Computed values

Rb2TcF6 (P-3m1) by r2SCAN and HSE06 => max. polar LO freq. 625 cm⁻¹
Nd3NS3 (Pnma) by DFT (r2SCAN) => max. polar LO freq. 576 cm⁻¹